Simulation summary

a-InGaZnO4 (6.9 OH/nm²), reaction Ru(dmbd)(CO)3 → RuC9H10O3* (in which its C bonds to the surface's O; Ru(dmbd)(CO)3 = tricarbonyl(2,3-dimethylbutadiene)ruthenium), lateral cell area: 1.16 nm² by r2SCAN+rVV10 (remark: one patch of a glass that a learned potential made; the slab has a lower form) => Bader charge of the reacting Ga atom at the transition state 1.93 e, Bader charge of the reacting C atom at the transition state 1.12 e